## amorphous InGaZnO4, Zn atom (neighbours O at 1.99, 2.00 and 2.00 Å; nearest metal Zn at 2.70 Å; 1.91 Å from the defect) with the most spin in its sphere at an O vacancy holding one H (charge 0; as H on metal; the missing O was bonded to 1 Ga and 3 Zn; nearest metals Zn at 1.7 Å, Zn at 1.9 Å, Ga at 2.1 Å, Zn at 2.2 Å and In at 3.4 Å)
HSE06 on r²SCAN geometries results
remark: not checked against measurements; a learned potential made the glass; it may ionize in a larger cell; the isotropic part lacks core polarization; this form is never the stable one in HSE06
isotropic part of the ⁶⁷Zn hyperfine interaction: 384 MHz
principal value of A(⁶⁷Zn) with the smallest magnitude: 374 MHz
zinc-67 principal hyperfine parameter A of intermediate magnitude: 375 MHz
principal ⁶⁷Zn HFCC (largest in magnitude): 404 MHz

## amorphous In-Ga-Zn oxide (In:Ga:Zn = 1:3:6), Zn atom (neighbours O at 1.90 and 1.92 Å; H at 1.75 Å; nearest metal Zn at 2.69 Å; 1.54 Å from the defect) at an O vacancy holding one H (charge 0; as H on metal; the missing O was bonded to 1 Ga and 3 Zn; nearest metals Zn at 1.5 Å, Zn at 1.9 Å, Zn at 2.3 Å, Ga at 2.5 Å and In at 3.6 Å)
HSE06 on r²SCAN geometries results
remark: not checked against measurements; a learned potential made the glass; it may ionize in a larger cell; the isotropic part lacks core polarization; this form is never the stable one in HSE06
isotropic part of the ⁶⁷Zn hyperfine interaction: 262 MHz
principal value of A(⁶⁷Zn) with the smallest magnitude: 248 MHz
zinc-67 principal hyperfine parameter A of intermediate magnitude: 251 MHz
principal ⁶⁷Zn HFCC (largest in magnitude): 286 MHz

## non-crystalline In–Ga–Zn oxide with [In]:[Ga]:[Zn] = 1:1:4, Zn atom (neighbours O at 1.92, 2.02 and 2.14 Å; H at 1.60 Å; nearest metal Zn at 2.99 Å; 1.6 Å from the defect) at an O vacancy holding one H (charge 0; as H on metal; the missing O was bonded to 1 Ga and 2 Zn; nearest metals Zn at 1.7 Å, Ga at 1.8 Å, Zn at 2.1 Å, Zn at 3.1 Å and Zn at 3.2 Å)
HSE06 on r²SCAN geometries results
remark: not checked against measurements; a learned potential made the glass; it may ionize in a larger cell; the isotropic part lacks core polarization; this form is never the stable one in HSE06
isotropic part of the ⁶⁷Zn hyperfine interaction: 41.1 MHz
principal value of A(⁶⁷Zn) with the smallest magnitude: 37.3 MHz
zinc-67 principal hyperfine parameter A of intermediate magnitude: 38.7 MHz
principal ⁶⁷Zn HFCC (largest in magnitude): 47.3 MHz

## amorphous In-Zn oxide (In:Zn = 1:3), Zn atom (neighbours O at 1.93, 1.94 and 2.00 Å; H at 1.61 Å; nearest metal Zn at 2.51 Å; 1.61 Å from the defect) at an O vacancy holding one H (charge 0; as H on metal; the missing O was bonded to 1 In and 3 Zn; nearest metals Zn at 1.6 Å, In at 2.1 Å, Zn at 2.1 Å, Zn at 2.1 Å and Zn at 3.1 Å)
HSE06 on r²SCAN geometries results
remark: not checked against measurements; a learned potential made the glass; it may ionize in a larger cell; the isotropic part lacks core polarization; this form is never the stable one in HSE06
isotropic part of the ⁶⁷Zn hyperfine interaction: 19.4 MHz
principal value of A(⁶⁷Zn) with the smallest magnitude: 16.1 MHz
zinc-67 principal hyperfine parameter A of intermediate magnitude: 18.1 MHz
principal ⁶⁷Zn HFCC (largest in magnitude): 24.0 MHz